Relaxed structures from a DFT study of one Sr atom on free-standing monolayer 1T-PtSe2 with one Pt vacancy

They can include metastable forms and reference structures, such as a clean host or a free molecule. Learned potentials proposed many of the starting structures, and made any amorphous part.

A slab (Pt15Se32Sr), relaxed in r2SCAN+rVV10:
48
Lattice="14.737 0 0 -7.3685 12.7626 0 0 0 17" pbc="T T F"
Sr 7.374 10.166 6.72
Se 1.903 1.089 7.409
Se 12.84 1.09 7.408
Se 3.706 4.212 7.443
Se 11.038 4.212 7.443
Se 0.004 10.623 7.437
Se 5.51 1.033 7.477
Se 9.234 1.034 7.477
Se 0.004 4.243 7.464
Se 7.372 4.225 7.491
Se -1.831 7.409 7.463
Se 1.838 7.409 7.463
Se 5.561 7.459 7.506
Se 9.185 7.459 7.508
Se -3.743 10.593 7.484
Se 3.749 10.594 7.483
Se 7.372 12.584 8.654
Pt -1.834 3.182 8.794
Pt 1.841 3.183 8.794
Pt 5.526 3.158 8.808
Pt 9.218 3.158 8.808
Pt -3.658 6.341 8.796
Pt 3.666 6.341 8.795
Pt 0.004 6.357 8.808
Pt 7.372 6.353 8.837
Pt -1.842 9.536 8.779
Pt 1.85 9.536 8.779
Pt -3.701 12.734 8.799
Pt 0.004 12.731 8.794
Pt 3.708 12.734 8.798
Pt -5.496 9.52 8.91
Pt 5.503 9.522 8.909
Se 3.673 2.095 10.123
Se 7.372 2.088 10.133
Se 11.071 2.095 10.123
Se -1.843 5.279 10.108
Se 1.852 5.279 10.108
Se 5.519 5.289 10.131
Se 9.226 5.288 10.132
Se 0.004 8.5 10.108
Se -1.865 11.664 10.104
Se 1.872 11.664 10.104
Se 7.371 8.497 10.17
Se -5.457 11.599 10.193
Se 5.462 11.598 10.192
Se 0.004 2.416 10.28
Se -3.454 8.357 10.26
Se 3.464 8.359 10.257

A slab (Pt15Se32Sr), relaxed in r2SCAN+rVV10:
48
Lattice="14.737 0 0 -7.3685 12.7626 0 0 0 17" pbc="T T F"
Se 2.189 1.267 6.942
Se 12.542 1.266 6.944
Se 7.365 10.234 6.945
Se 5.533 1.068 7.16
Se 9.198 1.069 7.16
Se -0.001 4.264 7.179
Se 3.689 4.262 7.159
Se 7.368 4.256 7.16
Se 11.042 4.261 7.159
Se -1.842 7.447 7.191
Se 1.838 7.447 7.191
Se 5.522 7.438 7.161
Se 9.21 7.436 7.16
Se -3.678 10.632 7.18
Se -0.003 10.634 7.191
Se 3.676 10.632 7.181
Sr -0.002 0.003 8.493
Pt 3.703 0.001 8.502
Pt 7.365 0.001 8.505
Pt 11.029 0.001 8.503
Pt -1.855 3.21 8.501
Pt 1.851 3.211 8.502
Pt 5.526 3.193 8.488
Pt 9.207 3.193 8.49
Pt -0.002 6.383 8.52
Pt 3.683 6.382 8.506
Pt 7.366 6.381 8.49
Pt 11.05 6.382 8.505
Pt -5.518 9.555 8.502
Pt -1.843 9.572 8.522
Pt 1.838 9.572 8.52
Pt 5.514 9.556 8.505
Se 3.69 2.132 9.826
Se 7.366 2.131 9.819
Se 11.045 2.132 9.826
Se -1.845 5.326 9.849
Se 1.84 5.327 9.849
Se 5.527 5.317 9.82
Se 9.206 5.318 9.82
Se -3.681 8.505 9.85
Se -0.001 8.509 9.85
Se 3.674 8.506 9.85
Se 7.368 8.502 9.828
Se -1.838 11.697 9.85
Se 1.832 11.696 9.849
Se -0.002 2.524 10.056
Se -5.187 11.503 10.056
Se 5.182 11.504 10.058

A slab (Pt15Se32Sr), relaxed in r2SCAN+rVV10:
48
Lattice="14.737 0 0 -7.3685 12.7626 0 0 0 17" pbc="T T F"
Se 2.073 1.156 6.932
Se 12.658 1.159 6.927
Se 5.513 1.019 7.045
Se 9.218 1.019 7.043
Se -1.847 7.392 7.042
Se 1.843 7.393 7.042
Se -0.002 10.589 7.035
Se -0.002 4.211 7.069
Se 3.687 4.211 7.052
Se 7.366 4.213 7.06
Se 11.045 4.212 7.051
Se 5.557 7.442 7.099
Se 9.174 7.445 7.101
Se -3.745 10.571 7.079
Se 3.739 10.569 7.076
Sr 7.363 11.767 7.241
Pt 5.522 3.142 8.379
Pt 9.21 3.142 8.378
Pt 1.847 3.17 8.405
Pt 12.884 3.17 8.404
Pt -0.002 6.343 8.382
Pt 3.682 6.338 8.381
Pt 7.366 6.332 8.417
Pt 11.05 6.339 8.38
Pt -1.852 9.516 8.368
Pt 1.847 9.516 8.369
Pt -3.66 12.707 8.406
Pt -0.002 12.718 8.36
Pt 3.656 12.707 8.401
Pt 5.516 9.475 8.495
Pt 9.215 9.476 8.497
Se 3.692 2.078 9.716
Se 7.366 2.074 9.697
Se 11.04 2.078 9.713
Se -1.848 5.293 9.712
Se 1.843 5.294 9.713
Se 5.516 5.263 9.719
Se 9.216 5.263 9.718
Se -0.002 8.469 9.698
Se -1.821 11.633 9.713
Se 1.819 11.634 9.711
Se -3.538 8.383 9.794
Se 3.534 8.383 9.794
Se 7.365 8.453 9.767
Se -0.003 2.505 9.944
Se -5.13 11.434 9.988
Se 5.127 11.434 9.983
Se 7.368 12.752 10.073

A slab (Pt15Se32Sr), relaxed in r2SCAN+rVV10:
48
Lattice="14.737 0 0 -7.3685 12.7626 0 0 0 17" pbc="T T F"
Se -0.147 0.805 6.595
Se 12.177 1.326 6.738
Se 2.443 1.065 6.918
Se -0.007 4.252 7.039
Se -3.368 10.668 7.148
Se 3.696 10.587 7.213
Se 9.07 1.099 7.29
Se 3.785 4.217 7.276
Se 10.853 4.386 7.301
Se -1.863 7.367 7.32
Se 1.865 7.367 7.254
Se 0.057 10.609 7.282
Se 5.566 0.992 7.375
Se 7.32 4.29 7.45
Se 5.522 7.406 7.438
Sr 8.298 10.959 7.643
Se 9.161 7.639 7.875
Pt 1.88 3.053 8.335
Pt 12.773 3.164 8.295
Pt 0.017 6.271 8.547
Pt 3.635 12.758 8.461
Pt -1.731 9.493 8.616
Pt 1.889 9.494 8.586
Pt 5.507 3.117 8.704
Pt 9.155 3.195 8.691
Pt 3.649 6.272 8.658
Pt 5.355 9.53 8.734
Pt -3.612 12.62 8.688
Pt 0.02 12.697 8.691
Pt -3.638 6.355 8.796
Se -0.081 1.652 8.925
Pt 7.271 6.374 8.887
Se 5.542 11.715 9.715
Se 11.085 2.096 9.818
Se 1.769 5.068 9.823
Pt 9.256 9.23 9.772
Se 3.581 2.028 9.913
Se -1.75 5.108 9.857
Se 0.074 8.38 9.944
Se 1.929 11.608 9.938
Se 7.357 2.057 10.041
Se 3.571 8.35 10.021
Se -1.769 11.563 10.028
Se 5.415 5.217 10.084
Se 9.204 5.274 10.132
Se -3.264 8.395 10.207
Se 7.005 8.5 10.253
Se -5.289 11.611 10.405

A slab (Pt15Se32Sr), relaxed in r2SCAN+rVV10:
48
Lattice="14.737 0 0 -7.3685 12.7626 0 0 0 17" pbc="T T F"
Se 5.465 1.052 6.589
Se 9.269 1.052 6.59
Se 3.669 4.166 6.606
Se 7.367 4.223 6.631
Se 11.064 4.166 6.606
Se -1.838 7.416 6.604
Se 1.834 7.416 6.603
Se 5.576 7.483 6.646
Se 9.157 7.483 6.646
Se -0.002 10.596 6.582
Se 1.88 1.064 6.668
Se 12.853 1.064 6.669
Se -0.002 4.216 6.671
Se -3.74 10.59 6.666
Se 3.736 10.59 6.667
Se 7.366 12.435 7.281
Pt 3.68 6.348 7.91
Pt 11.053 6.348 7.91
Pt -1.851 9.535 7.936
Pt 1.847 9.535 7.936
Pt -0.002 12.73 7.886
Pt 1.839 3.182 8.03
Pt 5.524 3.158 7.954
Pt 9.21 3.158 7.954
Pt 12.895 3.182 8.031
Pt -0.002 6.363 7.953
Pt 7.366 6.352 7.973
Pt -3.665 12.718 8.013
Pt 3.661 12.718 8.014
Pt 5.48 9.477 8.091
Pt 9.253 9.477 8.091
Se -1.802 11.677 9.234
Se 1.797 11.677 9.234
Se 3.7 2.103 9.33
Se 7.366 2.079 9.253
Se 11.033 2.103 9.33
Se -1.87 5.324 9.268
Se 1.866 5.324 9.268
Se 5.508 5.29 9.269
Se 9.225 5.29 9.269
Se -3.531 8.367 9.34
Se 3.527 8.366 9.339
Se -0.002 8.481 9.281
Se 7.366 8.475 9.325
Se -0.002 2.707 9.657
Se -4.953 11.33 9.663
Se 4.946 11.328 9.665
Sr 7.365 12.673 10.418

A slab (Pt15Se32Sr), relaxed in r2SCAN+rVV10:
48
Lattice="14.737 0 0 -7.3685 12.7626 0 0 0 17" pbc="T T F"
Sr 7.364 11.207 6.642
Se 1.85 1.06 7.342
Se 12.884 1.061 7.342
Se 3.693 4.18 7.303
Se 7.367 4.17 7.347
Se 11.04 4.18 7.303
Se -0.002 4.262 7.341
Se -1.854 7.414 7.283
Se 1.851 7.414 7.283
Se 5.617 7.443 7.327
Se 9.117 7.443 7.327
Se -3.82 10.602 7.345
Se -0.002 10.612 7.295
Se 3.816 10.602 7.344
Se 5.466 0.99 7.368
Se 9.267 0.99 7.368
Pt 3.682 6.341 8.614
Pt 11.051 6.341 8.614
Pt -0.002 6.394 8.641
Pt -1.884 9.544 8.603
Pt 1.88 9.544 8.602
Pt 5.51 3.124 8.673
Pt 9.223 3.124 8.673
Pt -1.833 3.233 8.702
Pt 1.829 3.233 8.702
Pt 7.367 6.298 8.689
Pt -3.732 12.709 8.714
Pt -0.002 12.711 8.66
Pt 3.729 12.71 8.714
Pt 5.591 9.471 8.756
Pt 9.143 9.471 8.757
Se 7.368 12.714 9.055
Se -0.001 8.532 9.923
Se 3.651 2.094 10.014
Se 7.367 2.063 10
Se 11.082 2.094 10.014
Se -1.831 5.324 9.969
Se 1.826 5.323 9.969
Se 5.498 5.258 9.977
Se 9.236 5.258 9.977
Se -3.594 8.413 9.996
Se 3.589 8.413 9.996
Se -1.874 11.644 9.977
Se 1.871 11.644 9.976
Se 7.367 8.397 10.056
Se -5.434 11.506 10.172
Se 5.431 11.506 10.171
Se -0.002 2.828 10.358

A slab (Pt15Se32Sr), relaxed in r2SCAN+rVV10:
48
Lattice="14.737 0 0 -7.3685 12.7626 0 0 0 17" pbc="T T F"
Se -0.002 0.645 6.29
Se 2.136 1.196 7.353
Se 12.597 1.196 7.353
Se 5.475 1.027 7.6
Se 9.259 1.027 7.599
Se -0.002 4.255 7.558
Se 3.737 4.264 7.596
Se 10.995 4.263 7.596
Se -0.002 10.572 7.627
Se 7.366 4.228 7.67
Se -1.857 7.417 7.664
Se 1.853 7.417 7.664
Se -3.789 10.536 7.726
Se 3.785 10.537 7.726
Se 5.577 7.467 7.766
Se 9.156 7.467 7.766
Pt 1.847 3.17 8.856
Pt 12.885 3.17 8.856
Pt -0.002 12.715 8.92
Pt 5.517 3.146 8.963
Pt 9.215 3.146 8.963
Pt -0.002 6.34 8.961
Pt 3.674 6.34 9.005
Pt 11.059 6.34 9.005
Pt -1.864 9.525 8.991
Pt 1.86 9.525 8.992
Pt -3.718 12.682 9
Pt 3.714 12.682 9.001
Pt 7.366 6.327 9.07
Sr 7.366 12.233 9.082
Pt 5.5 9.458 9.214
Pt 9.232 9.458 9.213
Se 3.642 2.094 10.256
Se 7.366 2.066 10.27
Se 11.091 2.094 10.256
Se -0.002 2.275 10.306
Se -1.818 5.21 10.255
Se 1.813 5.21 10.255
Se 5.5 5.241 10.337
Se 9.232 5.241 10.337
Se -0.002 8.453 10.319
Se -1.83 11.683 10.262
Se 1.825 11.684 10.262
Se -3.529 8.375 10.427
Se 3.525 8.375 10.427
Se 7.366 8.431 10.459
Se -5.081 11.426 10.71
Se 5.077 11.426 10.71
